{"formula": "near-interfacial F_i defect in an a-HfO2/a-InGaZn4O7 stack", "case": "on the a-HfO2 side, 4.6 Å from interface 1, bonds to Hf: 2 at charge +1, 3 at charge -1", "xc": "HISS", "remark": "one site in one model; shallow levels aren't counted; includes a wider rearrangement of the stack; its depth differs with its charge", "stable charge state at the VBM of amorphous InGaZn4O7 [e]": 1, "defect charge state with the Fermi level at the conduction band edge of amorphous InGaZn4O7 [e]": -1}